{"compound": "PdCu4", "space_group": "P42/m", "system": "(121) surface", "method": "r²SCAN", "E_surf [J/m²]": 1.72}
{"compound": "(041)-oriented orthorhombic Bi2TeSe5 surface", "space_group": "Cmcm, No. 63", "method": "r2SCAN+rVV10", "E_surf [J/m²]": 0.23}